First-principles data

ordered ScIn$_{0.8}$Ga$_{0.2}$ (space group P4/mmm)
functional: r2SCAN meta-GGA
elastic shear modulus: 41.5 GPa
Young's modulus (Y): 105 GPa
Poisson's ratio (μ): 0.26
mass per unit volume: 5.81 g/cc
incompressibility K: 73.9 GPa
universal anisotropy factor A$_{U}$: 1.0